Simulation summary

GGA-PBEsol gives La2YCu3O6 [C2/m, no. 12] (+3% biaxial strain in the (001) plane) (remark: doubtful) an average electron effective mass of 0.72 mₑ. MVS predicts that silver(I) perrhenate [I4_1cd, no. 110] (remark: doubtful: the result may have an error that comes from the set-up or the analysis) has an average electron effective mass of 6.16 mₑ. r²SCAN predicts that Ba3HfTi2O9 [Amm2, no. 38] (-2.25% biaxial strain in the (010) plane) has an average electron effective mass of 1.73 mₑ. GGA-PBEsol gives scheelite-type calcium selenate (on the lattice of CaMoO4) an average electron effective mass of 0.53 mₑ. r²SCAN gives thorium oxide difluoride [Pmmn, no. 59] (remark: doubtful) an average electron effective mass of 2.89 mₑ. DFT-LDA gives Na2TeF6 [P-31m, no. 162] (P-31m order with 33% unlike pairs) an average electron effective mass of 2.97 mₑ. DFT-LDA predicts that GeSi7 [Cm, no. 8] (-0.8% biaxial strain in the (010) plane) has an average electron effective mass of 0.26 mₑ. r²SCAN gives KNbO3 [P4mm] (-1% biaxial strain in the (110) plane) (remark: doubtful) an average electron effective mass of 0.43 mₑ. r²SCAN predicts that strontium metasilicate [Pm-3m, no. 221] (-1.5% biaxial strain in the (001) plane, other dimensions held) has an average electron effective mass of 0.35 mₑ. TASK predicts that CuIn3P2Te2 [P-4m2] has an average electron effective mass of 0.09 mₑ. r²SCAN gives Sr4GeS5 [I4/m] (remark: doubtful) an average electron effective mass of 0.29 mₑ. r²SCAN gives In5As3S3 [Pmm2, no. 25] an average electron effective mass of 0.10 mₑ. LAK gives LiNbO3-type lithium metatantalate (+3.38% shear strain between [0001] and [11-20]) an average electron effective mass of 0.92 mₑ. GGA-PBEsol gives CsSe3 [P-1, no. 2] (+2.4% uniaxial strain along [001]) an average electron effective mass of 0.82 mₑ. GGA-PBEsol gives SrMgO4 [C2, no. 5] (+1.5% biaxial strain in the (100) plane, other dimensions held) an average electron effective mass of 1.27 mₑ. HLE17 gives Cs2PdS2 [Immm, no. 71] an average electron effective mass of 1.67 mₑ.